{"compound": "Mg3Au2Zn", "space_group": "Cmmm", "system": "(111) surface", "method": "DFT-r2SCAN", "specific surface energy [J m⁻²]": 0.98}
{"compound": "NiScSn", "space_group": "P-62m", "method": "Meep, on r2SCAN", "wire-grid PER at 365 nm [dB]": 33.9, "wire-grid transmittance T at λ = 365 nm [%]": 66}
{"compound": "In2AlN3", "space_group": "Cm", "method": "DFT-r2SCAN", "bulk modulus B_0 [GPa]": 158}
{"compound": "defect chalcopyrite CdGa2Se4", "space_group": "I-4", "method": "perturbation theory (r2SCAN)", "high-frequency dielectric constant ε_∞ used in the AMSET calculation": 6.6}